Calculated properties

r2SCAN predicts that Al3 Zr5(101) (I4/mcm) (12.0 Å film) has a work function of 3.74 eV. Experiment gives Al3 Zr5 (phase not stated) a work function of 3 eV (1550 K, approximate).

HSE06 gives Al1 Nb1 Rh1 Ru1(110) (P4mm) (8.5 Å film) a work function of 4.42 eV.